Simulation summary

| Compound | Symmetry | Case | Functional | Remark | Result |
|---|---|---|---|---|---|
| α-quartz SiO2 | P3221 | Os on Si's site, in its lowest form at each charge | DD-r2SCAN | not checked against measurements | relaxation volume at charge -1, Fermi level at the top of the valence band 16.6 Å^3; relaxation volume for q = -1, EF at the CBM -4.1 Å^3 |
| NH₂ on amorphous Al₂O₃ bearing 7.2 nm⁻² F | - | 0.90 intact molecules per nm² | r2SCAN+rVV10 | one small patch, and a learned potential made the glass; the surface is metastable, as it has a lower form | E_def(surface) 0.36 eV; adsorbate contribution to the deformation energy 0.04 eV; E_int between the deformed adsorbate and surface -1.90 eV; ΔEc,nl on adsorption (nonlocal dispersion term) -0.09 eV; zero-point vibrational energy difference upon adsorption 0.14 eV; ω_max of the adsorbate (harmonic) 3548 cm-1 |
| LuCoGa₅ | P4/mmm | structure optimized with r2SCAN | PBEsol + Boltzmann transport with a constant mean free path | not checked against measurements | three-axis average of the transverse orbital MR at a field-mean free path product of 100 T nm 1.6 %; three-axis average of the transverse orbital MR at a field-mean free path product of 1000 T nm 41 %; orbital magnetoresistance with field parallel to current (average of three axes, B times mean free path = 100 T nm) 0.41 %; orbital magnetoresistance with field parallel to current (average of three axes, B times mean free path = 1000 T nm) 9.1 % |
| bare TiN(100) | - | (1-ethyl-1,4-cyclohexadiene)(ethylbenzene)ruthenium adsorbed on a full inhibitor layer of butanethiol (bound by BuSH → C4H9S* + ½ H2; 5.6 per nm²), 1.78 nm² cell, gas at 10 Pa | transition-state theory on r2SCAN+rVV10 | not checked against measurements; the reference layer relaxed to a lower form; with estimated vibrations | log10 θ_mol,eq (fractional, non-reactive) at 250 °C -11.1 |
| [Fe(NH₃)(OH)(H₂O)₃]+ in aqueous media | - | trigonal bipyramidal, quintet | ωB97M-V/SMD//B3LYP-D4 with no outer waters | - | IAO charge on Fe 1.39 e; intrinsic atomic orbital charge on the ammonia ligand 0.13 e; mean IAO fragment charge per aquo ligand 0.08 e; IAO fragment charge of the hydroxido ligand -0.76 e; highest IAO charge on any H atom 0.437 e; spin density condensed to the iron atom 3.75 |
| wurtzite CoO(0001) with 5.7 bridging OH per nm² (a model of cobalt's native oxide) | - | reaction Mo(CO)6 → Mo(CO)5* + CO, 1.40 nm² cell | r2SCAN+rVV10 | not checked against measurements | ΔEr for forming the adsorbed products from the non-interacting reactants -0.12 eV; ΔEr for non-interacting reactants going to non-interacting products 0.17 eV; by-product desorption energy 0.29 eV |
| the gas-phase oxidative addition MoCl4 + H2 → MoH2Cl4 | - | - | transition-state theory with Eckart tunneling on r2SCAN-D4//ωB97X-D3(BJ) | the same calculation in ωB97M-V missed its lab check on rates; part of the path wasn't followed, so the barrier may be higher; needs a change of spin, so may be far slower; may be far slower at low pressure | log10 k_HPL (singlet pathway, T = 100 °C, k in cm³/molecule/s) -38.0; log10 k_HPL (singlet pathway, T = 200 °C, k in cm³/molecule/s) -32.5; log10 k_HPL (singlet pathway, T = 300 °C, k in cm³/molecule/s) -28.9; log10 k_HPL (singlet pathway, T = 400 °C, k in cm³/molecule/s) -26.3 |
| gaseous Ni(OH)2 | - | name: dihydroxonickel | CCSD(T)//ωB97X-D3(BJ) | not checked against measurements | vertical ionisation energy (VIE) 10.71 eV; adiabatic ionization energy 10.38 eV; EA_vert 1.56 eV; electron affinity E(optimized neutral) − E(optimized anion) 1.76 eV; first VDE of the corresponding monoanion 2.00 eV |
| amorphous form of Ga₂O₃ | - | O atom (neighbours Ga at 1.84 Å (which has 4 O), Ga at 1.86 Å (4 O), Ga at 2.03 Å (5 O)), quenched sample no. 1, free of defects, convolved with a 1 eV broadening function, energies calibrated on the observed peak of ZnO | r2SCAN with a full core hole | such values missed their lab check; a learned potential made the glass | photon energy at which the O K-edge absorption cross section first reaches 0.25 Mb 532.76 eV; O K-edge XAS centroid (528–548 eV) 538.89 eV; position of the 1st of 3 absorption peaks at the O K edge 534.2 eV; O K-edge XAS peak position (peak 2 of 3) 540.0 eV; position of the 3rd of 3 oxygen K-edge X-ray absorption peaks 545.9 eV |
| a-InGaZnO (In:Ga:Zn = 10:1:1) | - | O atom (bonded to 3 In; 2.61 Å from the defect) at interstitial H (charge +1; as a hydroxyl; nearest metals In at 2.5 Å, In at 2.6 Å, In at 2.8 Å, In at 2.9 Å and In at 2.9 Å) | DFT (r2SCAN) | such values missed their lab check; a learned potential made the glass; the structure isn't a minimum in HSE06; includes a lasting rearrangement of the glass | C_Q(¹⁷O) 5.77 MHz; quadrupole asymmetry parameter η 0.62 |
| hydroxylated monoclinic ZrO2(-111), with 4.5 bridging OH per nm², carrying the product of MoCl5 → MoCl4* + Cl* | - | H2 adsorbed, 1.33 nm² supercell | r2SCAN+rVV10 | not checked against measurements; the precursor's own reaction is doubtful; the reference surface relaxed to a lower form | adsorption energy of the intact molecule, negative when bound -0.12 eV |
| monoclinic (P21/c) ZrO2 with Ge on 18.8% of the cation sites | - | stress-free, one quasi-random Zr26Ge6O64 cell | r2SCAN+rVV10 | not checked against measurements; the monoclinic phase is strongly distorted | polycrystalline bulk modulus in the Hill approximation 176 GPa; shear modulus (Voigt–Reuss–Hill average) 76 GPa |
| bare Cu(111) surface | - | N atom (bonded to C) of intact adsorbed CN, areal coverage of 1.14 per square nanometer | r2SCAN ΔSCF on r2SCAN+rVV10 geometries | its lab check passed, but had no case like this | N 1s core-level binding energy relative to EF (calibrated against one experimental peak) 396.46 eV |
| amorphous TiO₂ surface bearing 4.1 OH groups per nm² | - | reaction OH* + EtOH → OEt* + H2O (EtOH = ethanol), 1.46 nm² supercell | r2SCAN+rVV10 | one patch of a glass that a learned potential made; the saddle may be that of another motion | dTS(H–O) of the bond formed in the reaction 0.97 Å; dTS(Ti–O) of the bond formed in the reaction 1.77 Å; dTS(O–H) of the bond cleaved in the reaction 4.64 Å; dTS(Ti–O) of the bond cleaved in the reaction 2.24 Å; lower limit of the transition-state imaginary frequency 132 cm-1; ZPE correction to ETS (reference: separated reactants) 0.06 eV |
| AlN(0001), with NH2 on three in four of the top Al atoms and NH3 on the rest | - | reaction Ru(dmbd)(CO)3 → Ru(dmbd)(CO)2* + CO (Ru(dmbd)(CO)3 = tricarbonyl(2,3-dimethylbutadiene)ruthenium), 1.00 nm² cell, gas at 10 Pa | transition-state theory on ωB97M-V//r2SCAN+rVV10 | r2SCAN+rVV10 missed its lab check on sticking probabilities; a lower path may exist; the polar slab has an unscreened field; the saddle may be that of another motion | Arrhenius activation energy of the surface reaction starting from the adsorbed state at 250 °C 1.69 eV; log10 of the forward rate constant from the adsorbed state (s⁻¹) at 250 °C -2.1; decadic logarithm of the reverse reaction rate constant, k in s⁻¹, at 250 °C 6.0; log10 of the reaction probability per impingement at T = 250 °C -14.3 |
| rutile SnO2 | P42/mnm | Mg on Sn's site, charge -2, atom: Sn with 6 O at 2.01 to 2.11 Å, 3.1 Å from the defect | r2SCAN ΔSCF | such values missed their lab check, which had only other elements | ΔBE(Sn 3d) vs. defect-free bulk -0.96 eV; initial-state contribution to the Sn 3d core-level shift relative to the perfect crystal -0.96 eV; final-state relaxation contribution to the Sn 3d BE shift from the perfect-lattice value 0.00 eV |
| 2H-molybdenum disulfide | P6₃/mmc | N–N complex (N_S–N_S), 2H polytype, at the measured lattice, charge 0, atom: Mo with 2 N at 2.03 Å and 4 S at 2.38 Å, 2.0 Å from the defect | DFT (r2SCAN) | - | ground-state Bader charge of Mo 1.48 e; change in Mo Bader charge relative to the perfect crystal 0.22 e |
| (2×1)-reconstructed Si(100) surface with each dimer atom capped by one H | - | O atom (in CO2; bonded to C) of reacted CO2 (inserted into a surface Si-Si bond), areal coverage of 0.85 per square nanometer | HSE06 ΔSCF on r2SCAN+rVV10 geometries | other products may be lower; less sure, as electrons probably drifted into a level that the hole pulls down | O 1s core-level binding energy (CLBE, from the surface's pre-adsorption vacuum level, aligned to one measured peak) 535.66 eV |
| wurtzite beryllium oxide | P6₃mc | oxygen divacancy (v_O–v_O), q = 0 | DFT (r2SCAN) | such values missed their lab check, which had only other elements | initial-state Be 1s core-level shift ΔEB with respect to the perfect crystal for the atom at 0.9 Å from the defect centre 0.27 eV; initial-state Be 1s core-level shift ΔEB with respect to the perfect crystal for the atom at 1.7 Å from the defect centre 0.20 eV; Be 1s binding-energy shift from the defect-free crystal in the initial-state approximation (average of 2 atoms 2.1 Å from the defect center) 0.23 eV; Be 1s binding-energy shift from the defect-free crystal in the initial-state approximation (average of 2 atoms 2.6 Å from the defect center) 0.24 eV; initial-state Be 1s core-level shift ΔEB with respect to the perfect crystal for the atom at 2.8 Å from the defect centre 0.23 eV |
| reaction cyclo[C(CH3)CH2CH2CHCH]* → MeCpH* + H* on Ir(111) | - | MeCpH: 1-methylcyclopentadiene | harmonic transition-state theory on optB88-vdW//rev-vdW-DF2 | the same calculation in rev-vdW-DF2 missed its lab check on barriers | log10 k_fwd (s⁻¹) at 200 °C 9.5; log10 k_fwd (s⁻¹) at 300 °C 10.1; log10 k_fwd (s⁻¹) at 400 °C 10.5; common logarithm of the rate constant of the back reaction in s⁻¹ per site, at 300 °C and unit coverages 5.3 |
| gas-phase electron-impact dissociative ionization e + SbFCl₂ → SbCl₂⁺ + F + 2e | - | - | PBE0-D3(BJ)//ωB97X-D3(BJ) | not checked against measurements | reaction threshold energy from thermochemistry at 0 K 12.81 eV |
| complex between the products Si(OH)(OSiH₃)₃ and CH₃OC(CH₃)O of the gas-phase reaction of CH₃C(O)OH with Si(OCH₃)(OSiH₃)₃ | - | singlet; second reactant: a molecular model of a methoxy group; surface modeled: silica | r2SCAN-D4//ωB97X-D3(BJ) | not checked against measurements | relative enthalpy at 298 K (vs. separated reactants) -52.3 kJ/mol |
| SiH₂OC(CH₃)(CHC(CH₃)(O))* → SiHOC(CH₃)(CHC(CH₃)(O))* + H* on Co/Si-terminated CoSi(100) | - | - | optB88-vdW//rev-vdW-DF2 | the same calculation in rev-vdW-DF2 missed its lab check; the top lies below the separated reactants or products | barrier height from the adsorbed reactant to the transition state 0.29 eV |
| the gas-phase addition MoO2Cl2 + SiH4 → Mo(SiH3O)(OH)Cl2 | - | - | ωB97M-V//ωB97X-D3(BJ) | - | κ_Eck at 100 °C for the highest TS along the path on the singlet PES 5.1; κ_Eck at 200 °C for the highest TS along the path on the singlet PES 2.4; κ_Eck at 300 °C for the highest TS along the path on the singlet PES 1.8; κ_Eck at 400 °C for the highest TS along the path on the singlet PES 1.5 |